cubic NaLi3O2 [Pn-3m, #224] | DFT-PBE | heat of formation -1.6 eV/atom
Y4As3P [Pm-3m] | DFT-PBEsol | heat of formation -1.6 eV/atom
TaMo2CN2 [P-6m2] | DFT-PBEsol | heat of formation -0.7 eV/atom
cubic YB6 (yttrium hexaboride) [Pm-3m, #221] | DFT-PBE | heat of formation -0.4 eV/atom
RuIrCuPt [P4mm] | DFT-PBEsol | heat of formation 0.0 eV/atom
orthorhombic PbGe3O8 [Immm, #71] | DFT-PBEsol | heat of formation -1.5 eV/atom
trigonal TaVN [P3m1, #156] | DFT (LDA) | heat of formation -1.1 eV/atom
HfTa2C3 [P-3m1] | DFT-PBE (remark: doubtful: it includes the strain energy of another functional's geometry) | heat of formation -0.8 eV/atom